Compound	Symmetry	Method	Result
monoclinic Ga$_{3}$CoHf$_{3}$	C2/m, #12	r2SCAN	Hf 5d partial density of states at the Fermi level per eV per Hf atom 0.75; Co 3d partial density of states at the Fermi level per eV per Co atom 0.85; Ga 4s partial density of states at the Fermi level per eV per Ga atom 0.013; Ga 4p partial density of states at the Fermi level per eV per Ga atom 0.19
orthorhombic RuMn$_{2}$	Cmcm, #63	r2SCAN	Mn 3d partial density of states at the Fermi level per eV per Mn atom 0.22; Ru 4d partial density of states at the Fermi level per eV per Ru atom 0.42
tetragonal BiCeOSe$_{2}$	P4/nmm, #129	r2SCAN	Ce 5d partial density of states at the Fermi level per eV per Ce atom 0.035; Ce 4f partial density of states at the Fermi level per eV per Ce atom 2.90; Bi 6s partial density of states at the Fermi level per eV per Bi atom 0.005; Bi 6p partial density of states at the Fermi level per eV per Bi atom 0.40; O 2p partial density of states at the Fermi level per eV per O atom 0.033; Se 4p partial density of states at the Fermi level per eV per Se atom 0.039
tetragonal Sn$_{6}$YCa	P4/mmm, #123	r2SCAN	Ca 3d partial density of states at the Fermi level per eV per Ca atom 0.20; Y 4d partial density of states at the Fermi level per eV per Y atom 0.47; Sn 5s partial density of states at the Fermi level per eV per Sn atom 0.068; Sn 5p partial density of states at the Fermi level per eV per Sn atom 0.32